First-principles data

| crystal | case | theory | remark | result |
|---|---|---|---|---|
| intermediate of the gas-phase ligand exchange MoH2(EtCp)2 + AlH3 → MoH3(EtCp) + AlH2(EtCp) | singlet, with both the old and the new bonds | PW6B95-D3(BJ)//ωB97X-D3(BJ) | not checked against measurements | ΔH_298 with respect to the isolated reactants 5.8 kJ/mol |
| Mo(110), with half a layer of O in threefold hollows (2×1) | N atom (in C3H8N; bonded to 2 C, and to 2 Mo of the surface) of reacted Hf(NEtMe)4 (split into C9H24HfN3 (on Mo and O) and C3H8N (on Mo)), coverage 0.55 per nm² | RPBE ΔSCF on r2SCAN+rVV10 geometries | not checked against measurements; other products may be lower | core-level N 1s binding-energy shift (relative to N bonded to 2 C and Hf in gaseous Hf(NEtMe)4, after adding the adsorbate-free surface's work function) 0.37 eV |
| Al(Me-amd)(CH3)2 adsorbed on Al/Cu-terminated η2-CuAl(001) (axes b < c < a) | Me-amd: N,N'-dimethylacetamidinate | rev-vdW-DF2 | - | shortest N–Al bond length between adsorbate and surface 2.00 angstrom; shortest C–Al bond length between adsorbate and surface 2.07 angstrom; longest Al-C bond length in the adsorbate 2.49 angstrom; Al-N bond length of the adsorbed species 1.99 angstrom; longest C-N bond length in the adsorbate 1.56 angstrom; r(C–C) within the adsorbate 1.53 angstrom |
| monoclinic ZrO2 | interstitial carbon (C_i), net spin 1 μB at charge +1 and 0 μB at charge 0 | DD-r2SCAN | one charge is never the lowest (negative U); such values missed their lab check | vertical emission energy for radiative electron capture at charge state +1 0.52 eV; vertical optical ionization energy, electron to the conduction band, initial charge state 0 3.37 eV |